Computed values

r²SCAN+rVV10 predicts that held-flat layered hexagonal AlN with O on the anion sublattice (12.5% of sites) and compensating vacancies on the cation sublattice (4.17% of sites) (stress-free, Al46N42O6 cell) (remark: not checked against measurements) has an energy difference from the wurtzite phase, E − E_wurtzite of 181.6 meV per formula unit.

PBEsol ΔSCF on r²SCAN+rVV10 geometries gives a Cl atom (in C10H10ClHf; bonded to Hf, and to Hf of the surface) of the adsorbed product of the step O-H* + HfCp2Cl2 → O-Hf(C5H5)2Cl* + HCl on HfO2(-111) (monoclinic, hydroxylated, 2.3 terminal OH nm⁻² + 2.3 bridging OH nm⁻²) (coverage 0.76 per nm²) (remark: not checked against measurements; the product may have lower forms) a core-level Cl 2p3/2 binding-energy shift (relative to Cl bonded to Hf in gaseous HfCp2Cl2) of -0.15 eV.

optB88-vdW//r²SCAN+rVV10 predicts that the reaction [C2H3O2]* + Ru(tmm)(CO)3 → [C2H3O2]Ru(tmm)(CO)2* + CO (Ru(tmm)(CO)3 = tricarbonyl(trimethylenemethane)ruthenium) at a full inhibitor layer of acetic acid (bound by AcOH + OH* → C2H3O2* + H2O; 4.1 per nm²), less one molecule per cell, on amorphous TiO2 with 4.1 OH per nm² (1.46 nm² cell) (remark: not checked against measurements; one patch of a glass that a learned potential made) has a reaction energy before product desorption, relative to the separated reactants of 0.58 eV and an overall reaction energy, separated reactants to separated products of 0.85 eV.

ωB97X-D3(BJ) gives gaseous SnCl2(SMe2) (name: dichloro(dimethyl sulfide)tin) a shortest center-to-ligand Sn-Cl distance of 2.393 Å, a longest Sn–Cl distance from the central atom to a ligand of 2.408 Å, a distance between the tin and sulfur atoms of 2.708 Å, an angle Cl-Sn-Cl of 97 degrees, a narrowest Cl–Sn–S angle of 86 degrees and a maximum Cl-Sn-S angle of 88 degrees.

DFT-PBEsol predicts that the band of the antisymmetric C-H stretch of CH3 bonded to Si (4 modes per cell) at the reacting site after the step O-H* + SiMe3(NMe2) → O-SiMe2(NMe2)* + CH4 on amorphous SiO2 surface with 4.1 OH groups per nm² (1.5 nm² cell) (remark: not checked against measurements; one small patch, and a learned potential made the glass; the product may have lower forms; rough, from few k-points) has an IIR per cell (in-plane, x + y) of 65 km/mol.

vdW-DF2 predicts that N2O/NiAl(110), clean surface (coverage 1.08 per nm², intact) (remark: the same calculation in r2SCAN+rVV10 missed its lab check; at best metastable, as a reacted form is lower in r2SCAN+rVV10) has an adsorption energy E_ads (negative = exothermic) of -0.97 eV.

HSE06 on r²SCAN geometries gives an In atom (neighbours O at 2.06, 2.10, 2.10, 2.28 and 2.36 Å; nearest metal Ga at 2.96 Å; 2.15 Å from the defect) at an O vacancy (charge +1; the missing O was bonded to 2 In and 1 Ga; nearest metals Ga at 1.9 Å, In at 2.1 Å, In at 3.0 Å, Ga at 3.7 Å and Ga at 3.7 Å) in amorphous-phase InGaZnO4 (remark: a learned potential made the glass; it may ionize in a larger cell; this form is never the stable one in HSE06) a s-channel spin population in the atom's projector augmented-wave sphere of 0.025 electrons, a p-orbital spin population in the atom's PAW sphere of 0.025 electrons and a d component of the site-projected spin magnetisation (PAW sphere) of 0.009 electrons.

PBE0-D3(BJ)//ωB97X-D3(BJ) gives gaseous TiBr⁻ (triplet, anion of: titanium monobromide) (remark: the singlet is spin-contaminated, so the true gap is probably about twice this) an E(singlet) − E(triplet) of 0.48 eV.